Calculated properties

HSE predicts that the (010) facet of barium palladium tin antimonide (BaPd2SnSb) (P21/m) (4.7 Å slab) has an E_vac − EF of 3.66 eV.

HSE gives the intermetallic Ba2PtCu(11-20) surface (R3m) (8.9 Å slab) an E_vac − EF of 2.49 eV.

HSE06+D3(BJ) gives an ultrathin sheet of SnAsSe3 (R3m) (1L nanosheet) an E_vac − EF of 5.16 eV.

r²SCAN predicts that the intermetallic BaCa2Mg2In2(11-20) surface (R-3m) (5.1 Å slab) has an E_vac − EF of 3.11 eV.

GGA-PBEsol gives a thin (11-20)-oriented layer of titanium vanadium carbide (TiVC2) (around 7 Å in thickness, indices relative to the ordered structure's axes, outermost V exchanged for W) an E_vac − EF of 4.18 eV.

HSE predicts that the intermetallic SrGa2Al(001) surface (Pnma) (5.7 Å slab) (remark: doubtful) has an E_vac − EF of 3.42 eV.

GGA-PBEsol predicts that the (110) surface of Ra2SrPtO6 (Fm-3m) (9.1 Å film) has an E_vac − EF of 4.55 eV.

rev-vdW-DF2 gives the (101) facet of scandium titanium phosphide (ScTiP) (P4/nmm) (13.1 Å slab) an E_vac − EF of 3.32 eV.

r2SCAN+SOC gives the Ta4SiSe8(001) surface (F-43m) (15.5 Å slab) an E_vac − EF of 4.14 eV.

HSE gives the (001) facet of scandium indium nitride (Sc2InN) (Cmcm) (4.5 Å slab) an E_vac − EF of 3.12 eV.

HSE predicts that the (11-20) facet of scandium hafnium tin carbide (Sc3HfSn2C2) (P3m1) (8.3 Å slab) has an E_vac − EF of 3.27 eV.

r2SCAN+rVV10 predicts that the intermetallic Ag6Cu(11-20) surface (R-3) (3.7 Å slab) has an E_vac − EF of 4.40 eV.

r2SCAN+SOC gives the (101) surface of Mg2La3In (P4/mmm) (14.8 Å film) an E_vac − EF of 2.85 eV.

GGA-PBEsol predicts that the (110) surface of Y3PdZn2 (P4/mmm) (5.0 Å film) has an E_vac − EF of 3.23 eV.

PBEsol+SOC predicts that the (110) surface of MgMnRhPt (F-43m) (4.3 Å film) has an E_vac − EF of 4.33 eV.

r²SCAN predicts that the (100) facet of scandium hafnium germanide (Sc2HfGe2) (P4/mbm) (7.1 Å slab) has an E_vac − EF of 3.63 eV.

r²SCAN gives the (10-11) surface of CaPt6B2 (P6/mmm) (10.8 Å film) an E_vac − EF of 5.04 eV.

GGA-PBEsol gives the intermetallic Pt2Cu13(100) surface (P-1) (10.6 Å slab) an E_vac − EF of 4.65 eV.

GGA-PBEsol gives the (11-20) facet of copper cobalt sulfide (CuCoS2) (R-3m) (8.3 Å slab) an E_vac − EF of 5.34 eV.

HSE gives the (100) facet of palladium silver fluoride (PdAgF4) (C2/m) (7.1 Å slab) (remark: doubtful) an E_vac − EF of 7.07 eV.

vdW-DF-cx predicts that a thin (101)-oriented layer of intermetallic Ag2Cu3 (film thickness ~8 Å) has an E_vac − EF of 4.30 eV.

HSE gives the (100) surface of Ca2Pd2Ga (C2/c) (4.8 Å film) an E_vac − EF of 2.90 eV.

HSEsol predicts that the intermetallic Sc3AgIn2(10-10) surface (P-3m1) (8.5 Å slab) has an E_vac − EF of 3.66 eV.

HISS gives the (0001) surface of VPd3 (P63/mmc) (6.6 Å film) (remark: doubtful: the cells may be in different spin or electronic states, so their differences needn't come from the stated change) an E_vac − EF of 4.62 eV.